DFT results

formula, space group, system, theory, remark, result
MnCoGe, #194, "Rh(Co), 1 in 12", optPBE-vdW, doubtful: it includes the strain energy of another functional's geometry, energy of substitution -0.2 eV
Hf2NbAl, #123, "Nb(Hf) (q = 0), 32-atom cell", r2SCAN, -, average nearest-neighbor outward relaxation at the defect site -0.060 angstrom; largest atomic shift in the host crystal 0.152 angstrom